Calculated properties

Formula  Symmetry  Functional  E<sub>form</sub> [eV atom⁻¹]
La2Ir3PdGe4  P-4m2  r2SCAN  -0.86
tetragonal Sr<sub>2</sub>Pt<sub>3</sub>AgAl<sub>4</sub>  P-4m2, No. 115  r2SCAN  -0.87